Calculated properties

r2SCAN molecular dynamics gives a recoiling O atom in SiO2 (α-quartz structure, bonded to 2 Si, 180-atom cell at 0 K, kicked about 3° off [0001], 68° from pointing at a bonded neighbour, on a line that passes 1.2 Å from the O atom 3.0 Å ahead, one trajectory after a recoil of 14.3 eV) a number of oxygen vacancies remaining of 1, a number of silicon vacancies remaining of 0.00, a residual misplaced atom count (interstitial, shifted or anti-site) of 2, a N_repl (same-species replacements) of 0.00 and a final PKA displacement of 3.0 Å.